First-principles data

1. Ba3Zr2S7 (space group I4/mmm): r2SCAN+rVV10 magnetic moment 0.00 Bohr magnetons per atom
2. LuCu2Ge2 (space group I4/mmm): phonons alone in PBEsol, at 300 K electron mean free path λ (300 K) 15.9 nm